{"compound": "interstitial O near the interface of SiO2 on the polar faces of GaN", "system": "0.2 Å into the GaN from interface 1, the Ga face, (0001), of GaN against SiO2, bonded to 2 Ga + 1 N at charge +2, bonded to 3 Ga at charge -2", "method": "TASK", "remark": "one site in one model; the same calculation in HSE06 missed its lab check", "Fermi level position above the GaN VBM where the stable charge state changes between 0 and -2 [eV]": 1.43}